NbMoAl intermetallic (Imma) by PET-OMat-S (machine-learned potential) -> average volume per atom 17 Å3/atom
Ta2NbWRu2 (Cmmm) by optB86b-vdW -> theoretical band gap Eg 0.0 eV
YLaAl₄ intermetallic (F4̄3m) by SOGGA -> DOS near EF (about ±0.2 eV) 0.703 states/eV per atom
SrSiP₂ (I4̄2d) by HISS -> Debye temperature from elastic constants 354.5 K
Al₂PSb (C2/m), with the lattice vectors of Ga₂PSb by PET-OMat-S (machine-learned potential) (remark: without LO-TO splitting) -> top zone-centre optical mode 302 cm-1
Li₂TeS (Cm) by B1WC -> theoretical band gap Eg 1.5 eV
Hg₅S₄Se (R3m) by Stillinger-Weber (force field) (remark: without LO-TO splitting) -> top zone-centre optical mode 346 cm-1
Zr₄RuRh intermetallic (P4/mmm) by revTPSS -> formation energy -0.5 eV/atom